Computed values

MnS₂, isolated sheet, 2L, θ = 180°, S atop Mn; DFT (r2SCAN); net magnetization 1.0 μ_B/atom